First-principles data

Formula, Symmetry, System, Theory, Remark, Result
Co5Ge5Li3Ta2Ti3, #5, -, r2SCAN+rVV10, -, formation energy from the elements -0.50 eV/atom
AgGaHg2Se4, #121, -, HSE06+D3, -, calculated VBM–CBM gap 0.65 eV
Ni(ClO3)2, P21/c, -, r2SCAN+U, -, B_0 24 GPa
chalcopyrite As2BeGe, -, -, HSE, -, electron complexity factor (HSE06) 1.8; smallest principal electron effective mass (HSE06) 0.31 mₑ; effective mass m* of electrons along the axis of largest mass from the HSE06 hybrid functional 0.59 mₑ; min[E_CB2(k) − E_CB1(k)] for k near the CBM (HSE06) 0.00 eV; assured n-type complexity factor calculated with the HSE06 hybrid functional 1.8; assured HSE06 electron DOS effective mass 0.55 mₑ
Ga3Rh5O12, R3, -, r²SCAN, -, volume per atom 10.3 Å^3/atom
LiO2W, #15, -, r2SCAN+U, -, calculated E_g (direct) 3.11 eV; bandgap calculated with spin–orbit coupling (SOC) 2.65 eV
KPt2S3, #166, -, "HSE06 with spin-orbit coupling where it matters, over all directions", -, CBM effective mass 0.49 mₑ
(100)-oriented L-antimony(III) oxide fluoride surface, #62, -, r²SCAN, -, VBM depth below vacuum 5.81 eV
O11V2W2, #12, -, "r2SCAN+U, of the electrons alone, at long wavelengths", -, double refraction 0.456; refractive index 2.319
C14PSi13, #146, -, r²SCAN, -, formation energy from the elements -0.24 eV/atom
La2Ga2Te, R-3m, -, r2SCAN+rVV10, -, volume per atom 27.8 Å^3/atom
OF2 (oxygen difluoride), #41, -, r2SCAN+rVV10, -, formation energy from the elements -0.02 eV/atom
Nb3W, #123, -, r²SCAN, -, volume per atom 17.4 Å^3/atom
Ag5CaMg, #119, -, r²SCAN, -, "ρ_ph(300 K) along the best-conducting direction (r2SCAN) 7.33 micro-ohm cm; resistivity anisotropy ρ_max/ρ_min (r2SCAN) 1.01; ρ_ph(77 K) from Ziman's formula with r2SCAN 1.43 micro-ohm cm; r2SCAN relative temperature coefficient of the electron-phonon resistivity, d(ln ρ)/dT, at 300 K 0.349 % per K; r2SCAN Drude scattering time τ at 300 K 19.3 fs; plasma energy ħω_p (r2SCAN) 5.86 eV"
Tl4Si2Te5Se, P-1, -, "AMSET without the carriers' screening of phonons (r2SCAN's bands fitted to HSE06's, with spin-orbit coupling)", -, AMSET-calculated electron mobility μ_e at 600 K 9 cm²/Vs; peak n-type thermoelectric power factor S²σ at 600 K from AMSET 7.2 μW/(cm K²); thermoelectric power from AMSET for 10¹⁹ electrons/cm³ at 600 K -421 uV/K; peak n-type ZT at 600 K with an assumed lattice thermal conductivity 0.37; electron mobility μ_e at 600 K along the second-highest-mobility axis (AMSET) 8 cm²/Vs; polar optical phonon scattering rate of electrons in the pure crystal at 600 K 237.7 per ps
NaBaMgGaSe4, I-4, -, GGA-PBEsol, -, "maximum longitudinal piezoelectric constant e_33 0.42 C m⁻²; piezoelectric voltage coefficient g_33 along the direction of its maximum 171.6 mV m/N; hydrostatic piezoelectric strain constant 0.0 pC/N; max. k_t² 3.3 %; highest piezoelectric coupling k² for thickness-shear vibration 15.7 %; max. clamped-film piezoelectric constant e31,f 1.10 C m⁻²"
rutile (titanium(IV) oxide), -, -, DD-r2SCANH, -, DD-r²SCANH E_g(min. direct) − E_g(fundamental) 0.00 eV
OSSi, #217, -, r²SCAN, -, volume per atom 24.7 Å^3/atom
Cl3Sn, #167, -, "a learned potential, on a structure that the potential relaxed and DFT didn't", -, "V_MLIP (MLIP-relaxed geometry, not DFT-relaxed) 26.44 Å^3/atom; formation energy from a machine-learning potential on its own relaxed structure without DFT relaxation -0.978 eV/atom; MLIP energy above competing phases (MLIP-relaxed structure, no DFT relaxation) 172 meV/atom"
(110)-oriented ordered OsGa2.5Al0.5 surface, #35, -, r²SCAN, -, γ_surf 1.69 J m-2
Ir3Pa3Sb4, #220, -, r²SCAN, without LO-TO splitting, highest optical phonon frequency at Γ 193 cm⁻¹
LaRh5, #191, without spin polarization, r²SCAN, -, volume per atom 17.3 Å^3/atom
Co2FeSi6, #63, -, r²SCAN, -, volume per atom 12.6 Å^3/atom
(11-1)-oriented Ni3Rh8 surface, #12, -, r²SCAN, -, γ_surf 2.52 J m-2